* a regular Si-Si bond with added H near the interface of Si4O5N2 on Si(001), 1.0 Å into the Si from interface 1: HSE06 (remark: one site in one model; the defect moves or rebonds away from this site; not checked against measurements) binding energy relative to interstitial H at a depth of 5.5 Å in the Si (positive if bound) with the Fermi level at the Si conduction band minimum 0.42 eV